Ta2WN3 (space group P-62c); HSE06 hybrid DFT; lowest zone-center optical phonon frequency (negative if imaginary) 114.8 1/cm
BaSrSi (space group F-43m); M05-2X; computed band gap Eg 2.16 eV